We ran HSE12s on FrMnBr3 (#194) (remark: not the ground state) and found that its reciprocal of the direction-averaged inverse hole effective mass is 1.171 m_e and its maximum local spin moment is 4.709 Bohr magnetons.
When Ga3AlSe2S2 (#8) is calculated with rev-vdW-DF2, the reciprocal of the direction-averaged inverse hole effective mass is 0.366 m_e.
When SnPS3 (R-3) is calculated with LDA, the reciprocal of the direction-averaged inverse hole effective mass is 0.642 m_e.
When ordered Al0.5In1.5Se5 (#1) is calculated with r2SCAN+D3(BJ), the reciprocal of the direction-averaged inverse hole effective mass is 1.279 m_e and the formation energy referenced to the Cc phases of In2Se5 and Al2Se5 is 7.874 meV atom⁻¹.
When LiYI4 (#10) is calculated with rev-vdW-DF2 (remark: doubtful), the reciprocal of the direction-averaged inverse hole effective mass is 0.839 m_e.
We ran r2SCAN+rVV10 on a sheet of PbGeI4 (C2/m) (4 layers) (remark: doubtful) and found that its reciprocal of the direction-averaged inverse hole effective mass is 1.488 m_e.
We ran LDA on Sn3PtS8 (#10) and found that its reciprocal of the direction-averaged inverse hole effective mass is 1.742 m_e.
When HMgOF (#31) is calculated with LDA (remark: doubtful), the reciprocal of the direction-averaged inverse hole effective mass is 2.173 m_e.
When zinc tantalate (#12) is calculated with LDA (remark: doubtful), the reciprocal of the direction-averaged inverse hole effective mass is 1.881 m_e.
When K5CuBi2 (R-3m) is calculated with r2SCAN (remark: doubtful), the reciprocal of the direction-averaged inverse hole effective mass is 0.920 m_e.
We ran PBEsol+D3 on BaSrLa2F10 (#139) and found that its reciprocal of the direction-averaged inverse hole effective mass is 2.774 m_e.
When Cs2Mg2Zn6AsP5 (#42) is calculated with HSE06, the reciprocal of the direction-averaged inverse hole effective mass is 0.407 m_e.
When Y2Sc2Cu4O4Te3Se (#107) is calculated with r2SCAN, the reciprocal of the direction-averaged inverse hole effective mass is 0.505 m_e.
When GeC (Cmc21) is calculated with GFN1-xTB (tight binding), the reciprocal of the direction-averaged inverse hole effective mass is 0.525 m_e.
We ran BEEF-vdW on LiBaInCl6 (#149) and found that its reciprocal of the direction-averaged inverse hole effective mass is 4.790 m_e.
When ZnCd3Hg2O6 (#8) is calculated with HSE06 (remark: doubtful), the reciprocal of the direction-averaged inverse hole effective mass is 1.046 m_e.
We ran PBEsol on BaSrCa4P2Sb2 (#107) (remark: doubtful: two programs disagree under PBEsol) and found that its reciprocal of the direction-averaged inverse hole effective mass is 1.854 m_e.
We ran PBEsol on bismuth vanadate (#60) and found that its reciprocal of the direction-averaged inverse hole effective mass is 0.978 m_e.
When a sheet of HfTiSnS6 (R3) (2 layers) is calculated with LDA, the reciprocal of the direction-averaged inverse hole effective mass is 0.249 m_e.
When YAgS2 (#113) is calculated with HISS, the reciprocal of the direction-averaged inverse hole effective mass is 0.605 m_e.
We ran r2SCAN on GaAl2B2N5 (Imm2) (remark: doubtful) and found that its reciprocal of the direction-averaged inverse hole effective mass is 0.685 m_e.
When Fr3K2AgSbP (#160) is calculated with PBEsol (remark: doubtful), the reciprocal of the direction-averaged inverse hole effective mass is 1.016 m_e.
When an atomically thin sheet of Ge3AsP2 (#12) (1 layer) is calculated with rVV10, the reciprocal of the direction-averaged inverse hole effective mass is 1.140 m_e.
We ran HLE17 on an atomically thin sheet of SiAsS (#2) (4 layers) (remark: doubtful: the cell may not be fully relaxed) and found that its reciprocal of the direction-averaged inverse hole effective mass is 1.806 m_e.
When Ga4NAs2Sb (#42) is calculated with r2SCAN, the reciprocal of the direction-averaged inverse hole effective mass is 0.146 m_e.
We ran r2SCAN on Sr2BiSbO4BrCl (#6) and found that its reciprocal of the direction-averaged inverse hole effective mass is 1.502 m_e and its formation energy referenced to the Pm phases of Sr2Sb2O4BrCl and Sr2Bi2O4BrCl is -1.557 meV atom⁻¹.
When MgCdZn2Te4 (#160) is calculated with BEEF-vdW, the reciprocal of the direction-averaged inverse hole effective mass is 0.251 m_e.
When LaTaN2O (#11) is calculated with r2SCAN, the reciprocal of the direction-averaged inverse hole effective mass is 1.030 m_e.
We ran r2SCAN+D3(BJ) on an atomically thin sheet of PtTeSe4 (#2) (2 layers) and found that its reciprocal of the direction-averaged inverse hole effective mass is 0.698 m_e.
When Cd6SSe4Te (#5) is calculated with LDA (remark: doubtful: the gap is so narrow that the bands may be inverted), the reciprocal of the direction-averaged inverse hole effective mass is 0.114 m_e.
When Cd2SnGeP3As (P1) is calculated with r2SCAN+rVV10, the reciprocal of the direction-averaged inverse hole effective mass is 0.143 m_e.
We ran vdW-DF2 on NaMg2AlSe4 (I-42m) (remark: doubtful) and found that its reciprocal of the direction-averaged inverse hole effective mass is 1.908 m_e.